DFT results

Co1 Dy3 Ga1 S7 (P63)
functional: DFT-r2SCAN
largest spin moment within a sphere without 4f moments: 2.42 μB
best other order less best altermagnet: -19 meV per magnetic atom

Mn1 O6 Sm2 Ti1 (P21/c)
functional: r2SCAN+U
largest spin moment within a sphere without 4f moments: 4.17 μB
best other order less best altermagnet: -1.7 meV per magnetic atom

Ba5Sm8Mn4O21 (I4/m)
functional: r2SCAN+U
largest spin moment within a sphere without 4f moments: 3.98 μB
best other order less best altermagnet: -0.6 meV per magnetic atom

Co2 Dy1 In1 (Pmma)
functional: DFT-r2SCAN
largest spin moment within a sphere without 4f moments: 1.90 μB
best other order less best altermagnet: -232 meV per magnetic atom

Cu3 Ho1 O8 Pb2 Sr2 (P4/mmm)
functional: r2SCAN+U
largest spin moment within a sphere without 4f moments: 0.59 μB

Er3 Fe2 Ge3 (Cmcm)
functional: DFT-r2SCAN
largest spin moment within a sphere without 4f moments: 2.58 μB
best other order less best altermagnet: -55 meV per magnetic atom

TmCrB4 (Pbam)
functional: DFT-r2SCAN
largest spin moment within a sphere without 4f moments: 1.56 μB
best other order less best altermagnet: -188 meV per magnetic atom

Be1 Cr1 S7 Sm3 (P63)
functional: DFT-r2SCAN
largest spin moment within a sphere without 4f moments: 2.64 μB
mean spin splitting in the top 1 eV of filled states: 0.015 eV
mean spin splitting in the bottom 1 eV of empty states: 0.017 eV
best other order less best altermagnet: 0.1 meV per magnetic atom